Calculated properties

crystal; symmetry; method; remark; mixing energy relative to Y3AlN4 and Ti3AlN4 in the P-43m structure [meV per atom]
AlN4Ti2Y; P-42m; r2SCAN; doubtful: it includes the strain energy of another functional's geometry; 72.44